magnesium mercury zinc sulfide Mg<sub>3</sub>Hg<sub>2</sub>ZnS<sub>6</sub> in P3m1, no. 156 by DFT (LDA) → computed smallest direct gap 0.621 eV
fluorite-type PtAl<sub>2</sub> by r²SCAN-L (remark: doubtful) → density of states within about 0.4 eV of the Fermi energy 0.352 states/eV per atom